Calculated properties

Crystal	Space group	System	Theory	Result
Na2BiSbO6	R3	+1% biaxial strain in the (0001) plane, other dimensions held	DFT-PBE	energy relative to the unstrained cell 1.844 meV/atom; mean in-plane stress, positive in tension 2.333 GPa
rock-salt silver bromide	-	-1% biaxial strain in the (111) plane	DFT (r2SCAN)	energy relative to the unstrained cell 0.600 meV/atom; mean in-plane stress, positive in tension -0.380 GPa
silver perrhenate	I4$_1$/a, tetragonal	+2.4% biaxial strain in the (100) plane	DFT-PBEsol	energy relative to the unstrained cell 2.709 meV/atom; mean in-plane stress, positive in tension 1.450 GPa
platinum disulfide	-	nanosheet, +1% biaxial strain in its plane	PET-OMAD-S (machine-learned potential)	energy relative to the unstrained cell 2.087 meV/atom; mean in-plane stress, positive in tension 0.902 N/m